crystal  symmetry  case  method  result
tetragonal platinum gallium phosphide Pt5GaP  P4/mmm  -  DFT-HSE06  wavenumber of the lowest-lying optical phonon at the Brillouin zone centre (negative if imaginary) 59.29 cm^-1
cubic Be4OSe3  P-43m  under uniaxial strain of +2% in the [110] direction  DFT (LDA)  wavenumber of the lowest-lying optical phonon at the Brillouin zone centre (negative if imaginary) 145.1 cm^-1; average high-frequency dielectric constant 6.151; n_avg (long-wavelength limit, mean over directions) 2.480
cubic intermetallic Ru2CuAl  Fm-3m  -  HISS  wavenumber of the lowest-lying optical phonon at the Brillouin zone centre (negative if imaginary) 90.77 cm^-1
monoclinic intermetallic Nb5Hf  C2/m  -  DFT-r2SCAN  wavenumber of the lowest-lying optical phonon at the Brillouin zone centre (negative if imaginary) 89.16 cm^-1